* La5Mg2In (I4/mmm): r2SCAN meta-GGA average Bader charge of La 0.52 e, average Bader charge of Mg -0.45 e, average Bader charge of In -1.68 e
* SrNi2P4 (Fddd): r2SCAN meta-GGA real part of the dielectric constant at a wavelength of 633 nm 6.5, ε_2 at 633 nm 12
* TaMnIr2 (No. 123): r2SCAN meta-GGA bandgap calculated with spin–orbit coupling (SOC) 0.00 eV
* LuZn3 (No. 62): r2SCAN meta-GGA 450 nm reflectance 57 %, 550 nm reflectance 56 %, 633 nm reflectance 60 %, 650 nm reflectance 61 %
* Sr3MgAl8 (No. 160): r2SCAN meta-GGA hyperbolic window width 0.00 eV, average interband ε₂ between 800 and 2500 nm 42
* K3NaOs2O9 (No. 194): r2SCAN meta-GGA plasma frequency 0.37 eV, r.m.s. Fermi speed 0.96 ×10⁵ m/s, λ × ρ_0 383 ×10⁻¹⁶ Ω m², lowest free-carrier plasma energy 0.24 eV, largest intraband plasma frequency 0.54 eV, best-axis ρλ 204 ×10⁻¹⁶ Ω m²
* Y4SbSe3 (No. 65): r2SCAN+rVV10 450 nm reflectance 22 %, 550 nm reflectance 19 %, 633 nm reflectance 27 %, 650 nm reflectance 32 %
* vacancy-ordered double perovskite Cs2TeCl6: r2SCAN+rVV10 average Bader charge of Cs 0.88 e, average Bader charge of Te 1.82 e, average Bader charge of Cl -0.60 e
* MgPdF6 (No. 163): HSE06 hybrid DFT calculated E_g (direct) 4.09 eV, bandgap calculated with spin–orbit coupling (SOC) 4.09 eV
* AgCuNiF6 (No. 163): r2SCAN+U shifted to the HSE06 gap RI (long-wavelength limit) 2.64, ε_inf 6.97, index of refraction at 589 nm 0.00, long-wavelength birefringence 0.116, refractive-index anisotropy at 589 nm 0.000, energy at which direct absorption first reaches 1 per micrometre 1.19 eV
* Ca4Pt2Au (R-3m): r2SCAN meta-GGA average Bader charge of Ca 1.34 e, average Bader charge of Pt -2.06 e, average Bader charge of Au -1.23 e
* C17H16O2 (P-1): r2SCAN+rVV10 shortest H–O bond length 1.01 Å, shortest C–H bond length 1.08 Å, shortest C–O bond length 1.24 Å, distance between nearest carbon atoms 1.39 Å
* Ti2V2Ga (No. 12): r2SCAN meta-GGA maximum spin moment within an atomic sphere 1.22 μ_B
* Bi2MnBr8 (No. 12): r2SCAN+U+rVV10 net magnetization 0.18 T
* Ca2AgRuO6 (R3): r2SCAN shifted to the HSE06 gap RI (long-wavelength limit) 4.06, ε_inf 16.5, index of refraction at 589 nm 1.48, long-wavelength birefringence 0.491, refractive-index anisotropy at 589 nm 0.523, energy at which direct absorption first reaches 1 per micrometre 1.11 eV
* AgAu4Bi (No. 216): r2SCAN meta-GGA EFG tensor eigenvalue V_zz for Ag 0.00 ×10²¹ V/m², EFG tensor eigenvalue V_zz for Bi 0.00 ×10²¹ V/m²